Calculated properties

SiGeO4 (Cmmm, no. 65), neutral Si_Ge, biaxial ε∥ = -2.25% on (001) ≡ {001}_tet, 24 atoms/cell, μi from the pure elements by MACE-MPA-0 (machine-learned potential) → ΔEf -3.17 eV
TaWC (P3m1, no. 156), neutral V_Ta, relative to the pure elements, supercell of 27 atoms by MS2 (remark: doubtful: it includes the strain energy of another functional's geometry) → ΔEf 4.64 eV
CdZnSSe (P3m1, no. 156), neutral V_Se, relative to the pure elements, supercell of 36 atoms by PET-MAD-S 1.6+D3(BJ) (machine-learned potential) → ΔEf 3.93 eV
Al4P3As (R3m, no. 160), neutral V_As, relative to the pure elements, supercell of 32 atoms by LDA (remark: doubtful: it includes the strain energy of another functional's geometry) → ΔEf 4.05 eV
Pt6Ge2Si (P31m, no. 157), neutral V_Ge, relative to the pure elements, supercell of 27 atoms by vdW-DF-cx (remark: doubtful: it includes the strain energy of another functional's geometry) → ΔEf 2.19 eV
Ge3Si3N8 (R3), neutral H interstitial, 28-atom cell, from the pure elements by PBE+D3(BJ) (remark: doubtful: it includes the strain energy of another functional's geometry) → ΔEf 2.20 eV
RuO2 (P42/mnm, no. 136), neutral V_O, 24-atom simulation cell, Ru-rich chemical potentials by LDA (remark: doubtful: it includes the strain energy of another functional's geometry) → ΔEf 2.40 eV
SnSi3Ge4 (Pmm2, no. 25), neutral Sn_Ge (next to 2 Si and 2 Sn), relative to the pure elements, supercell of 32 atoms by GGA-PBEsol → ΔEf 0.39 eV
TaNbCN (R3m, no. 160), neutral V_C, relative to the pure elements, supercell of 28 atoms by GGA-PBE → ΔEf 1.04 eV
In2Ga3Sb5 (C2, no. 5), neutral In_Ga (site 1 of 2), relative to the pure elements, supercell of 30 atoms by r²SCAN → ΔEf 0.03 eV
GeSi6C6Sn (Cm, no. 8), neutral C_Si (site 2 of 6), relative to the pure elements, supercell of 42 atoms by r²SCAN → ΔEf 3.03 eV
Sn4S5Te3 (Cm, no. 8), neutral Te_Sn (site 1 of 3), relative to the pure elements, supercell of 24 atoms by GGA-PBEsol → ΔEf 0.88 eV